crystal, symmetry, system, method, result
TiAl3, "C2/m, #12", "neutral Al vacancy defect (Vac_Al) (next to 12 Al), 24-atom host supercell", r2SCAN, mean radial displacement of the defect's first coordination shell (positive outward) -0.021 angstrom; max. displacement of host atoms 0.104 angstrom
HfSnGe2O8, "P-1, #2", -, LDA, calculated band-gap energy 2.2 eV